Q: What does GGA-PBEsol give for SnSiO4 in I-4m2, #119?
A: The lowest ω_opt(Γ) (< 0 if imaginary) is 141.0 1/cm.